crystal & case & method & remark & transition-state energy referenced to the vapour-phase reactant [eV] \\
\hline
the reaction NH3* → NH2* + H* on Mo(321) precovered with 14.4 NH per nm² & 1.11 nm² cell & RPBE//rev-vdW-DF2 & the search may have missed a lower arrangement of the layer; any barrier to entering the layer is left out & 0.47 \\
Ni(CH$_{2}$CHCH$_{2}$)$_{2}$* dissociation to Ni(CH$_{2}$CHCH$_{2}$)(CH$_{2}$CHCH)* and H* on the Al/Ni-terminated NiAl(110) surface with 22.4 preadsorbed Ni atoms per nm² & surface cell area 0.94 nm² & r2SCAN+rVV10//rev-vdW-DF2 & the same calculation in rev-vdW-DF2 missed its lab check on clean surfaces' barriers; the surface itself rearranges; may include the slab's own magnetism & -2.60 \\
H$_{2}$O(ads) → OH(ads) + H(ads) on Si-terminated PtSi(011), axes b < a < c, at an O precoverage of 7.6 nm⁻² & surface cell area 1.58 nm² & RPBE//rev-vdW-DF2 & the layer has a lower arrangement that the search missed; the surface itself rearranges; counts from the reactant's rearranged layer; may include a further rebuilding of the surface; any barrier to entering the layer is left out & 0.28 \\
reaction AlH2(hfac)* → AlH(hfac)* + H* on Cu(111) & hfac: hexafluoroacetylacetonate & RPBE//rev-vdW-DF2 & the saddle is mainly another motion than the bond's breaking; the top lies below the separated reactants or products & -0.39 \\
reaction N2H4* → 2 NH2* on Ru(0001) precovered with 1.3 cod per nm² & 1.59 nm² cell, cod: 1,5-cyclooctadiene & rev-vdW-DF2 & this method missed its lab check on clean surfaces' barriers; any barrier to entering the layer is left out & -1.07 \\
reaction Ru(acac)2(CO)2* → Ru(CH3C(O)CC(CH3)O)(acac)(CO)2* + H* on Al-terminated RuAl(100) precovered with 14.9 Al per nm² & 1.61 nm² cell, acac: acetylacetonate & r2SCAN+rVV10//rev-vdW-DF2 & the same calculation in rev-vdW-DF2 missed its lab check on clean surfaces' barriers; the layer is metastable & -0.17 \\
SiH$_{2}$I$_{2}$* → SiH$_{2}$I* + I* on Ni/Si-terminated NiSi(111) with 2.6 preadsorbed PF$_{3}$ per nm² & surface cell area 1.16 nm² & optB88-vdW//rev-vdW-DF2 & the same calculation in rev-vdW-DF2 missed its lab check on clean surfaces' barriers; the layer rearranges into a higher form than its reference, and a lower one may exist; any barrier to entering the layer is left out & -0.06 \\
Ir(acac)(CO)$_{2}$(ads) → Ir(acac)(CO)(ads) + CO(ads) on Ir(111) at a precoverage of 11.2 Al nm⁻² & 1.61 nm² cell, acac: acetylacetonate & r2SCAN+rVV10//rev-vdW-DF2 & the same calculation in rev-vdW-DF2 missed its lab check on clean surfaces' barriers; the surface itself rearranges; the search may have missed a lower arrangement of the layer; a lower path, on which other bonds change too, may exist; DFT didn't follow the whole path & -3.73 \\